First-principles data

DFT (r2SCAN) run on AuPtB2 (space group No. 22) (remark: doubtful: two programs disagree under PBEsol) finished: crystallographic density Dx = 12.18 g cm⁻³
DFT (r2SCAN) run on V2Zn3O8 (space group No. 64), Cu_Zn center (site 1 of 2), 1 out of 6 finished: total spin moment ms of the cell = 1 μ_B, maximum site-projected spin moment = 0.679 μ_B
DFT (r2SCAN) run on Cr3Zn2O8 (space group No. 12), (100) surface plane, 4.7 Å thick finished: work function Φ = 5.4 eV
DFT (r2SCAN) run on Ti3Zr3N (space group No. 1) finished: crystallographic density Dx = 5.660 g cm⁻³, ⟨dNN⟩ = 2.150 angstrom, cell length a = 4.944 angstrom, unit-cell parameter b = 5.234 angstrom, unit-cell edge length c = 5.510 angstrom, mean nearest-neighbour distance of Zr = 2.236 angstrom
DFT (PBEsol) run on SnScLaSrO6 (space group No. 146) finished: conduction-band effective mass = 0.80 mₑ
r²SCAN+D3(BJ) run on In2AlTe3 (space group C2/m) finished: formation energy per atom = -0.4 eV/atom
DFT (r2SCAN) run on HfZr4TiN6 (space group P3m1) finished: cell length a = 3.201 angstrom, unit-cell edge length c = 15.66 angstrom
LAK run on Mg2Cd5HgS8 (space group Fmm2) (remark: doubtful: it includes the strain energy of another functional's geometry) finished: formation energy per atom = -1.0 eV/atom
hybrid DFT (HSE06) run on MnCuNaSe2 (space group No. 8), neutral Se_Cu center, 30 atoms/cell finished: calculated largest eigenvalue gap in the neighborhood of the Fermi level = 0.684 eV, calculated energy gap between occupied and unoccupied states = 0.273 eV, total spin moment ms of the cell = 1 μ_B, maximum site-projected spin moment = 4.348 μ_B
DFT (PBEsol) run on Al2Fe (space group No. 70), neutral V_Fe center, 48-atom simulation cell, Fe-rich chemical potentials finished: energy of formation = 2.4 eV
hybrid DFT (HSE06) run on Nb2ZrC2 (space group No. 71), (100) surface plane, 8.1 Å thick finished: electronic density of states near the Fermi level (within about 0.2 eV) = 0.424 states/eV per atom
hybrid DFT (HSE06) run on stannite SnFeCu2S4, (100) surface plane, 13.5 Å thick (remark: not the ground state) finished: magnetic moment = 0.5 μB per atom
PET-OMat-S (machine-learned potential) run on Zn2Cu3NiSe8 (space group Imm2) finished: formation energy per atom = -0.1 eV/atom
DFT (PBEsol) run on FeIn7Pt4 (space group No. 227), long dopant–dopant distance (remark: doubtful) finished: spin polarization around the Fermi energy = -33.02 %, defect–defect interaction energy (negative if attractive) = -0.125 eV
hybrid DFT (HSE06) run on Sn2InY2 (space group No. 127), (100) surface plane, 15.4 Å thick finished: work function Φ = 3.4 eV
r²SCAN+SOC run on Hf5ScN6 (space group No. 12), S_N center (site 1 of 2), 1 out of 18 finished: electronic density of states near the Fermi level (within about 0.4 eV) = 0.292 states/eV per atom